Computed values

With r²SCAN, we obtain for CaY2HfSe6 [C2] a total magnetic moment per atom of 0.0 μ_B/atom.